Calculated properties

trigonal Nb2SrCaBa2O9 [P-3m1, No. 164]
functional: r2SCAN+D3(BJ)
theoretical energy band gap: 3.45 eV